formula  space group  system  functional  remark  result
orthorhombic VPaO5  Pbcm  -  r2SCAN  -  volume 13.5 Å³ per atom
orthorhombic ZnFe4C2  Pnma  -  r2SCAN  -  density 7.40 g/cm³; energy above competing phases 235 meV/atom; cohesive energy 4.82 eV/atom; states at Fermi level 0.49 per eV per atom
tetragonal MoZn3S4  P-42m  -  HSE06  -  calculated band gap 1.23 eV
Ti5Nb3N10  Amm2  -  r2SCAN  -  volume 10.6 Å³ per atom
Li3NbO4  I-43m  -  r2SCAN  -  formation energy -2.63 eV per atom
cubic SnPt6Zr  Fm-3m  -  r2SCAN  -  density 17.58 g/cm³; energy above competing phases 47 meV/atom; cohesive energy 6.10 eV/atom; states at Fermi level 0.20 per eV per atom
orthorhombic HgSrS2  Pnnm  -  r2SCAN  -  formation energy -1.37 eV per atom
cubic IrOs7Ti4Si4  P-43m  -  r2SCAN  -  formation energy -0.68 eV per atom
orthorhombic GaFeSi  Pmmm  -  r2SCAN+rVV10  -  volume 14.0 Å³ per atom
trigonal Bi6CaS9(0001)  P-31m  -  r2SCAN  on (0001), next to Bi  barrier to splitting gaseous CO2 in r2SCAN 1.12 eV; barrier to splitting adsorbed CO2 in r2SCAN 1.35 eV; transition-state energy for splitting CO2 in r2SCAN 1.12 eV
HfZrO4  I41/a  (101) surface  r2SCAN  -  surface energy 1.47 J/m²
B2 AlOs  -  -  r2SCAN  -  volume 13.5 Å³ per atom
orthorhombic CaTiO3  Pnma  -  G₀W₀@r2SCAN  -  calculated least direct gap by G0W0 with spin-orbit coupling 4.25 eV; calculated excess of the least direct gap over the band gap by G0W0 with spin-orbit coupling 0.00 eV
TaTe4  P4/ncc  -  r2SCAN  -  bulk modulus 38 GPa
orthorhombic ReW5Si12  Cmmm  -  r2SCAN  -  density 9.97 g/cm³; energy above competing phases 23 meV/atom; cohesive energy 6.05 eV/atom; states at Fermi level 0.19 per eV per atom
monoclinic PtMg2O4  Cm  -  r2SCAN  -  formation energy -1.99 eV per atom